Computed values

- Ca4MgNiSi2 in I4/mcm, #140: r²SCAN bulk modulus 50 GPa